{"compound": "ordered Ga0.5Al0.5As0.5P0.25Sb0.25", "space_group": "P2, no. 3", "method": "HISS", "calculated E_g [eV]": 1.4}
{"compound": "TiVCSi", "space_group": "Pmm2, no. 25", "method": "DFT (PBEsol)", "electronic DOS in a window of about ±0.2 eV centered on the Fermi energy [states/eV per atom]": 0.628}